1. BO adsorbed on Al-terminated theta-CuAl2(001): rev-vdW-DF2 shortest bond from adsorbate B to surface Al 2.20 Å, shortest bond from adsorbate O to surface Al 1.84 Å, B-O bond length within the adsorbate 1.32 Å
2. the first transition state in the aqueous cleavage of the Si-O bond of Si(OSiH3)F2-OSiH3 (a cluster model of SiO2) by HF with HCl, 3 further explicit waters, etchant at 1 mol/L, its parts already together, associative path; at this point: Si-F forms and H transfer: B3LYP-D4/C-PCM Si-O distance (bond to the leaving group) 1.615 Å, magnitude of the imaginary frequency 169 cm-1, Si-F distance (forming bond) 2.184 Å, angle between the forming bond and the bond to the leaving group 82 degrees